Computed values

Ge dangling bond (backed by three O) with added O near the interface of GeO2 on Ge(001), 3.6 Å into the a-GeO<sub>2</sub> from interface 2; r2SCAN meta-GGA (remark: one site in one model; a nearby site is lower; a lower state of another sort isn't counted; the site was built around H, so may be tight; a lower structure may be missing; the passivant also bonds to other atoms; not checked against measurements); binding energy relative to an isolated O atom with the Fermi level at the Ge valence band maximum (positive = bound): 5.40 eV